Relaxed structures from a DFT study of Zn on Hf's site near the interface of amorphous HfO2 on amorphous InGa3Zn2O8

They can include metastable forms and reference structures, such as a clean host or a free molecule. Learned potentials proposed many of the starting structures, and made any amorphous part.

A periodic cell (Ga30Hf39In10O160Zn21, charge +4), relaxed in HSE06:
260
Lattice="11 0 0 0 11 0 0 0 25.96" pbc="T T T"
Ga 0.792 4.941 0.168
O 6.171 8.571 0.347
O 0.594 1.336 0.429
O 4.601 0.017 0.549
O 4.345 5.837 0.626
Ga 1.845 9.321 0.691
Zn 4.7 1.964 0.904
O 0.356 8.216 0.854
O 3.507 8.516 0.945
O 10.193 5.965 0.985
In 9.829 2.444 1.213
O 1.767 5.518 1.671
Zn 7.303 1.076 1.798
O 7.088 5.624 1.835
In 9.874 9.732 1.906
Zn 6.933 7.627 1.972
Ga 4.752 9.731 1.965
O 1.155 10.393 2.04
O 3.099 2.078 2.059
Ga 1.416 1.301 2.168
Ga 0.525 6.819 2.273
O 9.277 0.752 2.403
O 8.798 7.903 2.405
O 5.881 2.218 2.482
O 0.52 2.994 2.479
Ga 8.891 5.546 2.546
In 3.525 6.671 2.477
O 6.494 10.425 2.536
O 8.769 3.629 2.585
Zn 2.6 3.853 2.679
Zn 6.026 4.173 2.894
O 1.834 7.93 3.005
O 5.202 7.954 2.952
O 4.225 4.816 3.398
O 3.677 10.365 3.358
O 10.592 5.809 3.532
Zn 4.281 1.29 3.573
Ga 1.888 9.733 3.718
Ga 0.168 4.099 3.947
O 10.2 9.611 4.005
O 1.25 0.758 4.111
Zn 8.238 2.773 4.274
O 8.21 6.047 4.298
Ga 6.877 10.545 4.311
In 10.188 0.606 4.629
O 1.874 4.186 4.575
In 9.017 7.952 4.569
O 6.642 3.692 4.848
Ga 5.46 7.851 4.777
O 3.368 6.767 4.883
O 7.087 8.834 4.896
O 8.1 0.844 5.024
O 10.125 3.014 5.061
O 3.76 2.161 5.165
Ga 3.442 4.943 5.199
O 1.704 9.274 5.507
O 5.718 0.23 5.586
Ga 7.253 5.248 5.601
O 5.862 6.386 5.755
In 2.032 1.416 5.988
Zn 5.203 2.934 6.13
Ga 2.723 7.907 6.124
O 4.523 8.621 6.303
O 9.802 7.936 6.476
O 10.961 0.384 6.605
Zn 0.126 9.335 6.718
Ga 7.185 0.665 6.849
O 4.143 4.485 6.845
Ga 10.533 3.48 6.855
Ga 4.686 10.363 6.868
O 8.05 5.145 7.248
O 10.644 5.251 7.196
O 3.07 0.08 7.323
O 1.201 2.807 7.257
O 6.452 2.255 7.443
Zn 5.684 7.249 7.438
Ga 9.216 6.61 7.613
O 2.036 7.452 7.736
O 8.501 10.686 7.737
O 9.328 2.449 7.762
O 6.05 10.524 8.096
Ga 9.976 0.725 8.21
O 7.461 7.604 8.201
Zn 0.956 5.9 8.35
In 7.767 3.567 8.672
O 0.494 9.816 8.664
Ga 4.246 4.676 8.768
Ga 7.565 9.374 8.788
O 4.568 6.661 8.889
Ga 2.276 10.388 8.867
Zn 1.796 2.686 9.025
Zn 5.475 1.617 9.095
O 3.819 2.878 9.148
O 10.243 6.889 9.236
Ga 2.89 7.417 9.448
O 6.067 4.633 9.495
O 3.556 9.209 9.492
O 2.414 5.471 9.616
O 1.982 0.81 9.955
Ga 10.785 8.713 10.01
O 9.915 0.974 10.07
O 7.162 2.07 10.079
O 8.992 9.306 10.114
In 6.357 6.632 10.157
O 6.426 8.916 10.344
O 8.869 4.181 10.49
O 4.836 0.637 10.594
O 1.414 7.877 10.606
Ga 9.56 5.894 10.705
Ga 4.844 9.845 10.745
O 1.118 3.169 10.751
Ga 8.298 0.95 10.996
Zn 0.514 0.464 11.133
In 3.396 1.979 11.168
O 8.14 6.893 11.159
Ga 1.866 4.806 11.418
Zn 7.266 3.506 11.582
Ga 7.941 8.847 11.63
O 3.567 4.005 11.689
O 10.991 5.357 11.704
O 5.124 6.677 11.836
O 0.125 9.621 11.849
In 10.296 3.151 12.009
O 7.65 10.708 12.176
O 4.514 9.362 12.437
O 8.383 2.102 12.497
Ga 4.753 5.064 12.511
Ga 1.164 8.065 12.493
O 0.071 1.313 12.847
O 2.125 6.356 12.83
O 2.927 0.993 12.936
O 6.248 4.136 13.014
Zn 5.715 8.027 13.183
O 1.334 3.798 13.314
O 7.6 8.289 13.325
O 10.612 7.442 13.415
Zn 10.412 10.426 13.464
Zn 3.415 10.216 13.668
O 9.748 4.188 13.816
Hf 0.255 5.554 13.863
Hf 1.649 2.036 14.041
Hf 7.434 0.835 14.059
O 2.118 8.642 14.073
O 4.298 5.264 14.351
Zn 8.952 7.559 14.478
O 5.766 2.053 14.714
Hf 3.179 6.936 14.688
O 8.906 10.701 14.704
O 4.946 7.931 14.964
Hf 5.696 4.032 15.063
O 0.424 10.625 15.135
O 8.519 2.142 15.339
O 6.088 10.63 15.267
O 1.667 5.703 15.376
O 3.119 2.544 15.465
O 10.074 5.953 15.621
O 3.214 10.636 15.585
O 0.521 2.07 15.736
O 7.292 5.055 15.661
Hf 9.11 4.111 15.78
Hf 9.95 0.82 16.1
Hf 4.584 1.007 16.052
O 7.994 7.974 16.107
Hf 1.564 9.432 16.215
Hf 6.169 8.857 16.371
O 2.776 7.708 16.586
O 10.996 8.071 16.799
O 10.936 4.053 17.023
Hf 1.832 2.975 17.097
O 5.404 3.985 17.107
Hf 0.655 6.149 17.076
O 10.021 10.355 17.526
O 5.884 1.225 17.585
O 5.556 7.137 17.562
O 8.466 4.23 17.746
Hf 9.114 8.473 17.726
O 9.517 1.773 17.92
O 3.436 1.85 17.852
Hf 6.863 5.518 17.853
O 4.898 9.661 17.903
O 7.435 9.663 17.93
O 2.159 4.765 18.009
O 1.945 10.05 18.059
Hf 3.784 7.923 18.392
O 1.01 1.828 18.59
O 8.283 6.816 18.68
Hf 5.202 2.833 18.826
Hf 10.075 3.573 18.896
O 10.765 5.703 18.94
O 1.699 7.347 18.866
Hf 6.264 10.936 19.086
Hf 9.98 0.34 19.286
Hf 2.54 0.593 19.293
O 6.199 4.62 19.558
O 3.877 6.307 19.648
O 10.106 8.534 19.653
O 6.825 2.027 19.794
O 4.508 0.942 19.946
Hf 1.784 5.518 19.914
O 3.223 9.162 20.075
O 8.236 10.722 20.137
Hf 1.097 8.711 20.236
O 8.894 4.489 20.304
O 0.663 10.74 20.306
O 4.1 3.497 20.45
O 0.693 3.877 20.408
Hf 9.475 6.464 20.429
O 9.808 2.004 20.495
O 5.877 9.716 20.845
O 2.282 1.645 21.105
Hf 7.479 3.34 21.176
O 0.424 6.891 21.203
Hf 4.679 5.356 21.275
O 7.94 7.616 21.267
Hf 0.468 2.248 21.59
Hf 7.647 9.479 21.59
O 2.617 5.765 21.776
Hf 4.188 9.027 21.89
Hf 4.085 2.055 21.993
O 6.588 4.959 22.082
O 5.27 7.249 22.063
O 2.051 8.685 22.251
O 6.094 2.239 22.471
O 9.138 5.803 22.491
O 9.676 10.146 22.526
O 4.028 10.97 22.459
O 8.526 2.97 22.929
O 4.139 4.048 22.927
O 8.033 0.403 22.988
Hf 7.229 6.632 23.002
Hf 1.455 6.838 23.091
O 9.28 0.159 23.191
O 0.606 0.889 23.238
O 0.299 3.434 23.201
Zn 0.987 10.003 23.495
O 7.373 8.857 23.562
O 0.092 8.299 23.922
Hf 9.553 4.421 23.951
O 4.382 8.992 24.021
O 3.136 1.775 24.055
Hf 7.007 2.231 24.344
O 6.004 0.323 24.351
O 3.017 6.526 24.365
O 0.228 5.877 24.536
O 5.795 6.058 24.529
Hf 3.951 10.942 24.524
Hf 1.195 2.203 24.695
Hf 4.042 4.553 24.837
O 8.411 6.403 24.783
O 2.113 10.239 25.105
O 8.031 3.775 25.231
Hf 7.199 9.945 25.277
O 5.381 3.08 25.394
O 2.243 3.899 25.436
Hf 4.543 7.488 25.367
Hf 9.998 7.512 25.388
O 10.621 3.543 25.605
O 7.858 0.967 25.862
Zn 7.056 5.292 25.916
O 9.034 9.325 25.9

A periodic cell (Ga30Hf40In10O160Zn20), relaxed in r2SCAN:
260
Lattice="11 0 0 0 11 0 0 0 25.96" pbc="T T T"
O 8.986 9.234 0.01
O 8.024 1.024 0.064
Ga 0.646 4.836 0.212
O 6.073 8.724 0.34
O 0.777 1.42 0.588
O 4.275 5.944 0.607
Ga 1.774 9.344 0.648
O 4.179 0.084 0.704
Zn 4.592 2 0.923
O 0.314 8.148 0.943
O 3.415 8.509 0.932
O 10.115 5.848 1.046
In 9.763 2.162 1.052
Zn 7.163 1.06 1.749
O 1.696 5.495 1.694
O 7.018 5.52 1.715
Zn 6.859 7.549 1.786
Ga 4.705 9.71 1.906
In 9.851 9.652 1.938
O 1.145 10.345 2.085
Ga 1.443 1.323 2.275
O 3.108 2.123 2.254
Ga 0.489 6.789 2.336
In 3.479 6.685 2.409
O 8.699 7.842 2.357
O 9.305 0.643 2.515
O 0.471 3.021 2.533
O 8.707 3.478 2.478
Ga 8.8 5.383 2.462
O 5.836 2.171 2.568
O 6.412 10.434 2.551
Zn 2.5 3.887 2.699
Zn 5.942 4.136 2.814
O 5.198 7.888 2.916
O 1.808 7.842 3.133
O 4.187 4.819 3.405
O 3.7 10.261 3.451
Zn 4.292 1.214 3.608
O 10.498 5.816 3.586
Ga 1.904 9.662 3.72
Ga 0.112 4.101 3.973
O 1.225 0.71 4.141
O 10.182 9.481 4.074
Zn 8.155 2.675 4.153
O 8.09 5.919 4.201
Ga 6.829 10.472 4.309
In 8.947 7.812 4.504
In 10.144 0.544 4.572
O 1.814 4.247 4.655
Ga 5.394 7.76 4.746
O 6.59 3.593 4.852
O 3.435 6.777 4.933
O 7.036 8.763 4.914
O 8.061 0.785 5.039
O 10.04 3.006 5.061
O 3.726 2.097 5.206
Ga 3.437 4.932 5.198
O 5.702 0.187 5.616
Ga 7.216 5.146 5.573
O 1.706 9.266 5.552
O 5.879 6.338 5.778
In 2 1.327 5.998
Zn 5.173 2.874 6.123
Ga 2.724 7.895 6.161
O 9.749 7.847 6.443
O 4.532 8.577 6.366
O 10.929 0.321 6.584
Zn 0.041 9.277 6.623
Ga 7.194 0.631 6.833
Ga 10.496 3.416 6.833
O 4.133 4.446 6.856
Ga 4.686 10.322 6.893
O 1.17 2.753 7.244
O 8.028 5.09 7.228
O 10.617 5.18 7.244
O 3.069 0.034 7.356
O 6.429 2.21 7.445
Zn 5.687 7.222 7.435
Ga 9.194 6.55 7.614
O 9.304 2.362 7.745
O 8.489 10.609 7.738
O 2.029 7.398 7.765
O 6.034 10.505 8.148
Ga 9.977 0.643 8.201
O 7.451 7.55 8.249
Zn 0.96 5.828 8.351
In 7.76 3.505 8.641
O 0.458 9.752 8.633
Ga 4.245 4.619 8.767
Ga 7.552 9.337 8.823
O 4.576 6.605 8.89
Ga 2.249 10.297 8.855
Zn 1.796 2.613 8.986
Zn 5.464 1.522 9.086
O 3.817 2.814 9.145
O 10.246 6.86 9.227
O 6.069 4.563 9.523
Ga 2.9 7.355 9.473
O 3.563 9.155 9.502
O 2.416 5.417 9.617
O 1.978 0.741 9.921
O 7.17 1.98 10.042
Ga 10.787 8.662 10.013
O 9.911 0.915 10.055
O 8.995 9.25 10.143
In 6.359 6.588 10.166
O 8.879 4.144 10.445
O 6.431 8.887 10.384
O 4.84 0.608 10.637
O 1.423 7.846 10.62
O 1.128 3.092 10.703
Ga 9.57 5.859 10.696
Ga 4.835 9.808 10.769
Ga 8.309 0.892 11.013
Zn 0.524 0.429 11.11
In 3.361 1.943 11.179
O 8.144 6.836 11.187
Ga 1.854 4.714 11.41
Zn 7.198 3.449 11.486
O 0.033 5.334 11.65
O 3.575 3.987 11.676
Ga 7.964 8.777 11.684
O 5.073 6.721 11.809
O 0.147 9.601 11.869
In 10.251 3.142 11.982
O 7.709 10.636 12.213
O 8.309 2.088 12.476
Ga 4.7 5.11 12.511
Ga 1.175 8.046 12.523
O 4.514 9.354 12.47
O 10.954 1.288 12.754
O 2.807 0.906 12.887
O 6.258 4.212 12.881
O 2.161 6.349 12.872
O 1.303 3.72 13.239
Zn 5.707 8.014 13.227
O 10.597 7.388 13.368
O 7.605 8.203 13.378
Zn 10.428 10.421 13.467
O 9.714 4.246 13.732
Zn 3.426 10.204 13.718
Hf 0.301 5.522 13.843
Hf 7.437 0.784 14.088
Hf 1.519 1.913 14.05
O 2.084 8.648 14.125
O 4.378 5.305 14.37
Zn 8.902 7.34 14.53
O 5.744 2.064 14.6
O 8.998 10.681 14.734
Hf 3.181 6.95 14.767
Hf 5.874 4.07 14.954
O 4.921 7.984 14.995
O 0.679 10.987 15.026
O 6.133 10.63 15.246
O 8.434 2.134 15.317
O 2.966 2.438 15.406
O 1.709 5.6 15.397
O 7.469 5.074 15.509
O 0.196 2.457 15.568
O 10.136 5.936 15.58
O 3.342 10.601 15.607
Hf 9.287 4.022 15.771
Hf 4.613 1.088 16.023
Hf 9.988 0.909 16.082
O 7.928 7.827 16.167
Hf 1.517 9.562 16.273
Hf 6.182 8.875 16.446
O 2.673 7.718 16.634
O 10.995 8.113 16.633
O 5.48 3.996 16.926
Hf 1.856 3.18 17.027
O 10.997 4.182 17.128
Hf 0.708 6.25 17.091
O 10.441 10.402 17.368
O 5.93 1.222 17.526
O 5.486 7.138 17.531
O 8.532 4.272 17.647
Hf 6.966 5.647 17.691
Hf 9.184 8.545 17.674
O 3.545 2.109 17.804
O 7.635 9.845 17.767
O 9.497 1.745 17.881
O 2.204 4.937 18.032
O 2.289 10.105 17.98
O 5.067 9.6 18.052
O 1.101 1.895 18.32
Hf 3.727 8.018 18.478
Hf 5.331 2.902 18.723
O 8.297 6.937 18.67
Hf 10.052 3.589 18.905
O 10.729 5.885 18.913
O 1.647 7.562 18.973
Hf 10.057 0.26 19.249
Hf 2.671 0.744 19.187
Hf 6.393 10.985 19.174
O 6.379 4.671 19.286
O 10.167 8.838 19.461
O 6.92 2.068 19.716
O 3.809 6.35 19.707
O 4.605 0.91 19.819
Hf 1.691 5.71 19.943
O 8.293 10.831 20.106
O 0.898 10.943 20.142
O 3.248 9.18 20.227
O 10.02 1.977 20.341
O 0.68 3.986 20.298
O 8.873 4.512 20.27
Hf 9.392 6.504 20.458
Hf 1.014 8.9 20.47
O 4.611 3.555 20.586
O 2.498 2.031 20.837
O 6.124 9.871 21.002
Hf 7.293 3.479 21.11
O 0.295 6.986 21.243
O 8.064 7.78 21.347
Hf 4.528 5.501 21.435
Hf 0.617 2.296 21.463
O 2.47 5.825 21.831
Hf 8.129 9.757 21.835
Hf 4.424 9.252 21.877
O 10.18 9.83 21.921
O 6.494 5.102 21.994
Hf 4.091 2.194 22.138
O 5.207 7.344 22.076
O 1.846 8.816 22.399
O 4.098 0.164 22.52
O 6.098 2.283 22.5
O 9.085 5.778 22.457
O 8.584 2.933 22.635
O 1.24 0.907 22.84
O 4.023 4.139 23.007
Hf 7.241 6.72 23.004
O 0.271 3.363 23.13
Hf 1.356 6.965 23.179
O 8.05 0.094 23.398
O 7.307 8.7 23.62
Hf 0.288 10.271 23.556
Hf 9.512 4.354 23.842
O 4.348 9.107 23.999
Hf 7.331 1.904 24.051
O 10.943 8.278 24.13
O 3.179 1.901 24.225
O 2.92 6.625 24.399
O 5.744 6.114 24.5
Hf 3.87 0.024 24.606
O 10.462 0.7 24.563
Hf 1.041 2.075 24.649
O 0.135 5.832 24.564
O 5.879 0.488 24.738
O 8.351 6.277 24.785
O 7.94 3.632 24.952
Hf 3.85 4.576 24.959
O 1.926 10.227 25.015
Hf 7.329 10.036 25.11
Hf 4.563 7.559 25.282
O 2.085 3.865 25.496
Hf 9.847 7.367 25.518
O 10.492 3.467 25.561
O 5.245 3.413 25.773
Zn 6.766 4.907 25.822
